{"compound": "alpha-cristobalite SiO2 (101) surface carrying 4.9 × 10¹⁴ single silanols/cm²", "system": "band of the bend of OH bonded to Hf and Si (one mode per cell) at the reacting site after the step O-HfCl3* + H2 → O-HfHCl2* + HCl (earlier: HfCl4 binds at O-H and loses Cl as HCl), in-plane cell area of 1.6 nm²", "method": "DFT-PBEsol", "remark": "not checked against measurements; the product may have lower forms", "infrared intensity (per cell, field normal to the surface) [km/mol]": 96}
{"compound": "a-InGaZnO (In:Ga:Zn = 1:3:2)", "system": "O atom (bonded to 1 In, 2 Ga and 1 Zn; 3.02 Å from the defect) at interstitial H (charge +1; as a hydroxyl; nearest metals Zn at 2.5 Å, Zn at 2.5 Å, In at 2.6 Å, In at 2.7 Å and In at 2.8 Å)", "method": "LAK on r2SCAN geometries", "remark": "such values missed their lab check; a learned potential made the glass", "quadrupole coupling C_Q of ¹⁷O [MHz]": -1.03}
{"compound": "amorphous oxide of In and Ga in the atomic ratio 1:5", "system": "O atom (bonded to 1 In and 2 Ga at 1.86 to 2.13 Å), undefected host, quenched structure no. 8", "method": "r2SCAN with semicore states", "remark": "such values missed their lab check; a learned potential made the glass", "quadrupole coupling C_Q of ¹⁷O [MHz]": 3.81}
{"compound": "reaction Ni(acac)2* → Ni(acac)* + acac* on Al/Ni-terminated NiAl(110) precovered with 7.3 CH3 per nm²", "system": "1.64 nm² cell, acac: acetylacetonate", "method": "rev-vdW-DF2", "remark": "the layer rearranges into a higher form than its reference, and a lower one may exist; getting through the layer probably has a higher barrier; DFT didn't follow the whole path", "Ni-O distance in the transition state (breaking bond) [Å]": 2.07, "magnitude of the transition state's imaginary frequency (rigid slab) [cm-1]": 64, "net Bader charge on the adsorbate in the transition state [e]": -1.19, "zero-point correction to the forward barrier [eV]": -0.08}
{"compound": "a-InGaZnO (In:Ga:Zn = 3:2:1)", "system": "Zn atom (bonded to 4 O; 3.73 Å from the defect) at an O vacancy with two H 2.1 and 4.1 Å away (charge +2; as one H on metal and a hydroxyl; the missing O was bonded to 1 In and 2 Ga; the metals nearest to the vacant site are Ga at 2.4 Å, In at 2.5 Å, Ga at 2.6 Å, In at 3.2 Å and In at 3.3 Å)", "method": "DFT-r2SCAN", "remark": "not checked against measurements; a learned potential made the glass; without the cell's charged background, about 0.2 eV higher per unit of positive charge; with the core hole its sign may differ", "initial-state Zn 1s binding-energy shift (relative to its element's mean in the defect-free film) [eV]": 0.28, "initial-state Zn 1s binding-energy shift (relative to the same atom without the defect) [eV]": 0.18}
{"compound": "reaction Ir(hfac)(CO)2(g) + 9/2 H2(g) + 3/2 O2(g) → Ir(s) + CF3CHO(g) + CO2(g) + 3 CO(g) + CH4(g) + H2O(g) + 3 HF(g)", "system": "hfac: hexafluoroacetylacetonate", "method": "RPBE//rev-vdW-DF2", "remark": "this method missed its lab check, putting depositions too far uphill", "electronic reaction energy [eV]": -7.17, "reaction free energy with each gas at 1 bar (200 °C) [eV]": -9.48, "reaction free energy with each gas at 1 bar (300 °C) [eV]": -10.05, "reaction free energy with each gas at 1 bar (400 °C) [eV]": -10.60}
{"compound": "a-InGaZnO (In:Ga:Zn = 1:3:6)", "system": "Ga atom (neighbours O at 1.83, 1.85 and 1.85 Å; H at 1.58 Å; nearest metal Zn at 2.95 Å; 1.58 Å from the defect) at interstitial H (charge -1; as H on metal; nearest metals Ga at 1.6 Å, Ga at 2.0 Å, Ga at 2.9 Å, In at 3.0 Å and Zn at 3.3 Å)", "method": "LAK on r2SCAN geometries", "remark": "such values missed their lab check; a learned potential made the glass; usually not the lowest form at this charge", "quadrupole coupling C_Q of ⁷¹Ga [MHz]": -12.9, "field-gradient asymmetry η": 0.80}
{"compound": "fluorinated monoclinic HfO2(-111), with 18.3 F per nm²", "system": "band of the Hf-F stretch of F bonded to two Hf (mixed with the antisymmetric Hf-F stretch of F bonded to three Hf; the higher in wavenumber of 2 such; 9 modes per cell), in-plane cell area of 1.3 nm²", "method": "rev-vdW-DF2", "mean length of the stretching bonds [Å]": 2.027}
{"compound": "w-aluminium nitride", "system": "Sr_Al defect, net charge 0, electron spin 1/2, roughly Cs local symmetry", "method": "PBEsol on HSE06 geometries", "net spin on all the Al atoms [electrons]": 0.02, "net spin on all the N atoms [electrons]": 0.93, "net spin on all the Sr atoms [electrons]": 0.06}
{"compound": "otherwise clean GaAs(001) with the α variant of the centred 4×4 reconstruction", "system": "reaction H2(g) + CH3* → H* + CH4(g) (exchange with a surface group; the molecule's H atom bonds to the surface group's C atom, and the rest of the molecule stays on the surface) at a surface Ga atom, H adsorbed on an adjacent As atom, dimer at the centre of its block, A = 1.28 nm²", "method": "transition-state theory on r2SCAN+rVV10", "remark": "not checked against measurements", "log10 of the rate of crossing the barrier in s⁻¹ (from the gas at 1 Torr, per free site, 400 °C)": -8.6}
{"compound": "COOH adsorbed on Ru(0001) precovered with 5.9 CO per nm²", "system": "1.02 nm² cell", "method": "optB88-vdW//rev-vdW-DF2", "remark": "the same calculation in rev-vdW-DF2 missed its lab check on clean surfaces", "formation energy (against H2O(g), CH4(g) and H2(g)) [eV]": 0.92, "change in adsorption energy from the clean surface (positive if weaker) [eV]": -0.04}
{"compound": "reaction Mo(PhEt)2* + O* → Mo(cyclo[C(CHCH3)CHCHCHCHCH])(PhEt)* + OH* on Mo(110)", "system": "PhEt: ethylbenzene", "method": "harmonic transition-state theory on optB88-vdW//rev-vdW-DF2", "remark": "the same calculation in rev-vdW-DF2 missed its lab check on barriers; an adsorbate's ring lies on the surface, and has nearly left its metal", "log10 of the backward rate constant in s⁻¹ (300 °C, per site at unit coverages)": -17.3}
{"compound": "product-side complex on the gas-phase ligand-exchange pathway from MoH(O)2Cl + SiH4 to MoH2(O)2 + SiH3Cl", "system": "spin-zero state", "method": "ωB97X-D3(BJ)", "Mo-Cl distance (bond that the reaction breaks) [Å]": 2.66, "Mo-Cl Mayer bond order (bond that the reaction breaks)": 0.39, "Si-H distance (bond that the reaction breaks) [Å]": 2.57, "Si-H Mayer bond order (bond that the reaction breaks)": 0.04, "Mo-H distance (bond that the reaction forms) [Å]": 1.72, "Mo-H Mayer bond order (bond that the reaction forms)": 0.88}
{"compound": "Al(CH3)I adsorbed on Al-terminated D023-ZrAl3(110)", "method": "optB88-vdW//rev-vdW-DF2", "remark": "the same calculation in rev-vdW-DF2 missed its lab check; some starts fell apart, so it may be short-lived", "formation energy (against Al(s), CH4(g), HI(g) and H2(g)) [eV]": -1.76}
{"compound": "Y,Cl-codoped t-Hf0.5Zr0.5O2 (P42/nmc) with 6.25% Y on the cation sublattice and 3.12% Cl on the anion sublattice", "system": "relaxed lattice parameters and positions (zero stress), one Hf15Zr15Y2O62Cl2 SQS, no configurational averaging", "method": "r2SCAN+rVV10", "remark": "not checked against measurements; the tetragonal cell is distorted, and is tetragonal only on average", "Hill bulk modulus [GPa]": 183, "Hill shear modulus [GPa]": 59}
{"compound": "bixbyite indium sesquioxide", "space_group": "No. 206", "system": "N_O-W_In complex, charge +2, C1 symmetry, local vibrational mode: the 3rd highest of 6, mostly of atoms other than the defect's N", "method": "DFT-r2SCAN", "remark": "may lie within the host's longitudinal optical band", "share of the mode's kinetic energy (on an O 2.65 Å from the defect's N)": 0.21, "share of the mode's kinetic energy (on an O 2.87 Å from the defect's N)": 0.20, "share of the mode's kinetic energy (on a W 1.80 Å from the defect's N)": 0.03, "share of the mode's kinetic energy (on a nearby O)": 0.02}
{"compound": "monoclinic gallia", "system": "Zr_Ga-O_i complex, charge 0, spin 1/2, on the Ga site with 6 O at a mean 2.00 Å, about C1 symmetry, nucleus: Ga with 4 O at 1.83 to 1.89 Å, 2.38 Å from the atom with the most spin", "method": "DFT-HSE06", "remark": "this charge is never the stable one; the isotropic part lacks core polarization", "isotropic ⁶⁹Ga hyperfine coupling a [MHz]": -42.3, "axial ⁶⁹Ga hyperfine coupling b (A∥ = a + 2b) [MHz]": -1.18}
{"compound": "vacant O site with H introduced at the defect near the boundary between SiO2 and (001)-oriented Si", "system": "1.1 angstroms inside the SiO2 (amorphous) from interface 1", "method": "DFT-HSE06", "remark": "one site in one model; one charge is only metastable; this method missed its lab check", "transition level above valence band of Si (+1/0) [eV]": 1.40, "transition level above valence band of Si (+1/-1) [eV]": 1.38, "transition level above valence band of Si (0/-1) [eV]": 1.36}
{"compound": "6-coordinate surface site on α-AlF3(01-12)", "system": "reaction Al* + 3 F* + N2H4(g) → Al vacancy + AlF3(N2H4)(g) at a top Al atom (originally bonded to 6 F), surface area of 1.92 nm² per cell", "method": "ωB97M-V//r2SCAN+rVV10", "remark": "not checked against measurements", "overall reaction energy per atom removed [eV]": 3.71}
{"compound": "amorphous In-Zn oxide (In:Zn = 1:5)", "system": "O atom (bonded to 4 Zn; 2.73 Å from the defect) at interstitial H (charge -1; as H on metal; nearest metals Zn at 1.7 Å, Zn at 1.7 Å, Zn at 2.1 Å, Zn at 2.6 Å and In at 3.1 Å)", "method": "HSE06 on r2SCAN geometries", "remark": "such values missed their lab check; a learned potential made the glass; usually not the lowest form at this charge; the sign means little, as η is near 1", "quadrupole coupling C_Q of ¹⁷O [MHz]": 1.05}
{"compound": "β-Si3N4(0001) with surface densities of 6.0 nm⁻² for NH2 and 6.0 nm⁻² for NH", "system": "band of the Si-N stretch of NH2 bonded to Si (mixed with the motion of the slab's own bonds; the higher in wavenumber of 2 such; 2 modes per cell) at the reacting site after the step N-HfCl(NH2)2* + NH3 → N-Hf(NH2)3* + HCl (earlier: HfCl4 binds at N-H and loses Cl as HCl, then NH3 replaces the grafted group's Cl with NH2, releasing HCl (twice)), in-plane cell area of 1.5 nm²", "method": "rev-vdW-DF2", "remark": "not checked against measurements; the product may have lower forms; less sure, as it couples to atoms that were held", "infrared intensity (per cell, field normal to the surface) [km/mol]": 92}
{"compound": "InGaZnO4 in a low-density amorphous state at 5.24 g/cm³", "system": "O atom (neighbours Ga at 1.79 Å (which has 3 O), Zn at 2.03 Å (4 O), In at 2.14 Å (3 O); 2.65 Å from the defect) at an O vacancy holding one H (charge 0; as H on metal; the missing O was bonded to 2 Ga and 1 Zn; nearest metals Ga at 1.8 Å, Ga at 1.8 Å, In at 3.0 Å, Zn at 3.1 Å and Zn at 4.0 Å)", "method": "LAK on r2SCAN geometries", "remark": "a learned potential made the glass; this form is never the stable one in HSE06", "net s spin on the atom (in its PAW sphere) [electrons]": 0.005, "net p spin on the atom (in its PAW sphere) [electrons]": 0.052}
{"compound": "wurtzite gallium(III) nitride", "space_group": "No. 186", "system": "Pt_i defect, charge +3, spin 1/2, about C1 symmetry, nucleus: N with 4 Ga at 1.96 to 2.03 Å and 1 Pt at 2.39 Å, 2.39 Å from the atom with the most spin", "method": "PBEsol on HSE06 geometries", "remark": "this charge is never the stable one; the sign means little, as η is near 1", "quadrupole coupling eQVzz/h of ¹⁴N [MHz]": 1.22}
{"compound": "wurtzite GaN alloyed with Li and Si at 8.33% and 16.7% of the cation sites, respectively", "system": "fully relaxed, one Ga36Si8Li4N48 SQS, uniform switching through the layered hexagonal (P6_3/mmc) structure", "method": "DFT (LDA)", "remark": "the same calculation in r2SCAN+rVV10 missed its lab check; real films switch at far lower fields", "intrinsic coercive field from the path's steepest slope (forward) [MV/cm]": 46.4, "intrinsic coercive field from the path's steepest slope (backward) [MV/cm]": 45.8}
{"compound": "4H-carborundum", "system": "Al_Si-Be_Si complex, most favourable atomic arrangement for each defect charge", "method": "DFT-r2SCAN", "remark": "the spin is unsure; not checked against measurements", "relaxation volume (charge -1, Fermi level at the valence band top) [Å³]": 2.8, "relaxation volume (charge -1, Fermi level at the conduction band bottom) [Å³]": 2.4, "slope of the formation energy with tensile biaxial strain in the (001) plane (charge -1, Fermi level at the valence band top) [meV/%]": 23, "slope of the formation energy with tensile strain under uniaxial stress along [100] (charge -1, Fermi level at the valence band top, minimum over orientations) [meV/%]": -2, "slope of the formation energy with tensile strain under uniaxial stress along [100] (charge -1, Fermi level at the valence band top, maximum over orientations) [meV/%]": 32}
{"compound": "HfZrO4", "space_group": "Pc", "system": "Ga on Hf's site next to interstitial H, polar orthorhombic phase, Hf and Zr in alternate (001) planes, charge +1, spin 1/2, about C1 symmetry, nucleus: Hf with 7 O at 2.02 to 2.23 Å, 2.02 Å from the atom with the most spin", "method": "DFT-HSE06", "remark": "a lower, rearranged state exists", "net spin on the atom (in its Voronoi cell) [electrons]": -0.018, "net s spin on the atom (in its PAW sphere) [electrons]": -0.001, "net p spin on the atom (in its PAW sphere) [electrons]": -0.001, "net d spin on the atom (in its PAW sphere) [electrons]": -0.018}
{"compound": "reaction Ni(CH2CHCH2)(Cp)* → Ni(CH2CCH2)(Cp)* + H* on Ni-terminated δ-Ni2Si(100) (axes b < a < c) precovered with 13.4 Si per nm²", "system": "in-plane cell area 1.05 nm²", "method": "r2SCAN+rVV10//rev-vdW-DF2", "remark": "the same calculation in rev-vdW-DF2 missed its lab check on clean surfaces' barriers; the surface itself rearranges; it binds differently on the clean surface", "energy of the transition state less that on the clean surface, both relative to the gas [eV]": 2.11}
{"compound": "hydrogen interstitial (H_i) in a-In-Ga-Zn-O with In:Ga:Zn = 3:1:2", "system": "168-atom model no. 7", "method": "DD-PBE0 + transition-state theory with r2SCAN prefactors", "remark": "a learned potential made the glass; the activation energy is too high, to judge by measurements", "log10 of the defect's diffusivity in cm²/s (charge +1, at 100 °C)": -18.4, "log10 of the defect's diffusivity in cm²/s (charge +1, at 200 °C)": -14.7, "log10 of the defect's diffusivity in cm²/s (charge +1, at 300 °C)": -12.2, "log10 of the defect's diffusivity in cm²/s (charge +1, at 400 °C)": -10.5}
{"compound": "p(2×2) asymmetric-dimer reconstruction of clean Si(100)", "system": "O atom (bonded to H and C) of intact adsorbed phenol, θ = 0.85 nm⁻²", "method": "r2SCAN ΔSCF on r2SCAN+rVV10 geometries", "remark": "not checked against measurements", "core-level O 1s binding-energy shift (relative to O bonded to H and C in gaseous phenol) [eV]": -0.98, "initial-state part of the O 1s shift (relative to O bonded to H and C in gaseous phenol) [eV]": 0.93, "final-state (screening) part of the O 1s shift (relative to O bonded to H and C in gaseous phenol) [eV]": -1.91}
{"compound": "clean InP(110) surface", "system": "etch step CH2F2(g) → CH2F (on 1 P) + F (on 1 In) (CH2F2 breaking its C-F bond), surface area of 1.47 nm² per cell", "method": "RPBE//r2SCAN+rVV10", "remark": "not checked against measurements", "adsorption energy before reaction (negative if bound) [eV]": 0.04, "reaction energy (from the separated reactants to the product) [eV]": -0.56}
{"compound": "zinc-blende cadmium(II) telluride", "space_group": "No. 216", "system": "Zr_Cd defect", "method": "DD-RSH-CAM", "emission width at 300 K (electron capture at charge +2) [eV]": 0.25}
{"compound": "interstitial F in the Nb(110) subsurface", "system": "F: 1.6 at./nm², strongest-binding site ≤ 2.15 Å deep", "method": "rev-vdW-DF2", "largest displacement of a host atom [Å]": 0.43, "strain energy of the host lattice [eV]": 1.51}